First-principles data

formula & symmetry & system & functional & remark & result \\
\hline
HfZrO$_4$ (HZO) & P2$_1$ & aluminum-for-zirconium substitution, ordered compound, μ$_i$ set to the pure elements & hybrid DFT (HSE06) & a hybrid suits this metal reservoir poorly; not checked against measurements & formation energy with Fermi level in mid gap 3.44 eV; most stable charge with Fermi level in mid gap -1 e; formation energy with Fermi level at valence band top (charge +1) 3.64 eV; formation energy with Fermi level at valence band top (charge -1) 6.31 eV \\
vacancy-compensated Gd-doped Pca2₁ Hf$_{0.5}$Zr$_{0.5}$O$_2$, Gd on 12.5% of cation sites and vacancies on 3.12% of O sites & - & no applied stress, one SQS realization with cell contents Hf$_{14}$Zr$_{14}$Gd$_4$O$_{62}$ & r²SCAN+rVV10 & - & volume per cation site 34.41 Å³; mean polar displacement of the anions from their fluorite sites 0.239 Å \\